First-principles data

At the HSE06 level, the Sn 3d5/2 core level of Sn4(C2O4)(PO4)2 (space group P21/c) shows a binding energy EB (E_VBM = 0) of 482.71 eV.